DFT results

## alpha-quartz SiO2 (space group P3_221), C interstitial defect (C_{i}), charge -1, spin 1/2, about C1 symmetry, nucleus: O with 1 C at 1.33 Å and 1 Si at 1.84 Å, part of the defect, 1.33 Å from the atom with the most spin
HSE results
remark: the sign means little, as η is near 1
quadrupole coupling eQVzz/h of ¹⁷O: -9.40 MHz
field-gradient asymmetry η: 0.97

## m-HfO2, Ti interstitial defect (Ti_{i}), charge +3, spin 1/2, about C1 symmetry, nucleus: O with 1 Ti at 2.15 Å and 4 Hf at 2.20 to 2.44 Å, 2.15 Å from the atom with the most spin
r2SCAN on HSE06 geometries results
quadrupole coupling eQVzz/h of ¹⁷O: -2.51 MHz
net spin on the atom (in its Voronoi cell): 0.030 electrons